Computed values

Q: What does HSEsol give for the Y₂MnGa₃ (101̄0) surface in P6₃/mmc (thickness t = 14.3 Å)?
A: The theoretical electronic band gap is 0.00 eV.

Q: What does r²SCAN+SOC give for the (100) surface of Nb5Sn in Cmmm (9.2 Å film)?
A: The electronic DOS in a window of about ±0.2 eV centered on the Fermi energy is 0.899 states/eV per atom.

Q: What does LDA give for VW2Si6 in C222?
A: The electronic DOS in a window of about ±0.2 eV centered on the Fermi energy is 0.283 states/eV per atom.

Q: What does PBEsol+U give for the (110) facet of Ti$_{2}$GeO$_{6}$ in C2/c (7.7 Å thick film) (remark: doubtful: it includes the strain energy of another functional's geometry)?
A: The surface formation energy is 0.20 J m-2.

Q: What does MS-B86bl give for the neutral point defect V$_\text{S}$ (site 1 of 3) in a sheet of Nb$_{2}$PtS$_{6}$ (27-atom supercell) (remark: doubtful)?
A: The work function φ is 5.27 eV.

Q: What does vdW-DF3-opt2 give for the (010) facet of SnPdZr in Pnma (4.5 Å thick film)?
A: The work function φ is 4.63 eV.

Q: What does r²SCAN+SOC give for the neutral point defect Au$_\text{Al}$ in AlAuV$_{4}$C$_{2}$ in P$\bar{6}$m2 (supercell size: 32 atoms, reference: pure elements) (remark: doubtful: it includes the strain energy of another functional's geometry)?
A: The formation energy is 0.34 eV.

Q: What does PBEsol give for a neutral Ga vacancy in Sc3ZnGa2 in P4/mmm (24-atom cell, from the pure elements)?
A: The formation energy is 1.72 eV.

Task: estimate the HSE06 result for the (100) facet of Au$_{3}$Hf$_{2}$ in P4/nmm (8.8 Å thick film).
Answer: theoretical electronic band gap 0.00 eV

Q: What does PBEsol+DMFT give for a (001)-oriented slab of MoTa$_{4}$ (thickness ≈ 8 Å, indexed as {100} in the underlying cubic cell, Zr substituted for the outermost Ta)?
A: The max. long-lived d moment (PM state) is 0.093 μB, the largest equal-time local magnetic moment of any d shell is 1.696 μB and the quasiparticle mass enhancement factor m*/m$_{b}$ is 1.011.

Q: What does OFR2 give for the neutral point defect V$_\text{Ir}$ in Ir$_{3}$Ca$_{2}$O$_{8}$ in R$\bar{3}$m (supercell size: 26 atoms, reference: pure elements) (remark: doubtful: it includes the strain energy of another functional's geometry)?
A: The formation energy is 2.79 eV.

Q: What does r2SCAN give for the (101) facet of Ti$_{5}$Se$_{4}$ in I4/m (6.5 Å thick film)?
A: The average nearest-neighbor distance ⟨d$_{NN}$⟩ is 2.480 Å, the film thickness t from the outermost nuclear positions is 5.089 Å and the smallest interatomic separation is 2.422 Å.